DFT results

interstitial H near the HfSiO4/Si(001) interface, 0.2 Å into the amorphous HfSiO4 from interface 1, the upper (001) face of Si against HfSiO4, bonded to 1 Hf + 1 Si at charge +1, bonded to 1 Si at charge -1, Fermi level at the VBM of Si, against H2 molecules
functional: DFT (r2SCAN)
remark: one site in one model; its rebonding leaves an atom further out short of a bond; not checked against measurements
E_f (q = 0): 1.00 eV

adsorbate-free GaN(10-10), ordered monolayer of the carboxylic acid C12H22O2 (R-COOH → RCOO* + H*, R = undec-10-enyl, H* on a surface anion), packing density 4.06 molecules/nm², 2 per supercell
functional: r2SCAN+rVV10 on rev-vdW-DF2 geometries
remark: not checked against measurements
grafting energy per molecule from the vapour onto the ungrafted surface (favourable when negative): -4.11 eV

N2H4* → 2 NH2* step on Mo(321) bearing an adlayer of 1.2 C6H6/nm², supercell area of 1.67 nm²
functional: rev-vdW-DF2
remark: this method missed its lab check on clean surfaces' barriers; no saddle was found on the path; the clean surface's cell may differ in width
difference in the proposed energy profile's maximum, precovered minus clean surface, with the gas phase as energy zero: 0.04 eV

α-cristobalite SiO2(101) surface with 4.9 single silanol groups per nm², band of the torsion of OH bonded to Si (one mode per cell) at the reacting site before the step Si-O-H* + HfCl4 → Si-O-HfCl3* + HCl (earlier: SiCl4 binds at O-H and loses Cl as HCl, then H2O replaces the grafted group's Cl with OH, releasing HCl (three times)), 1.6 nm² surface cell
functional: DFT (PBEsol)
remark: such values missed their lab check in r2SCAN+rVV10; less sure, as it couples to atoms that were held
band position (harmonic approximation): 611 1/cm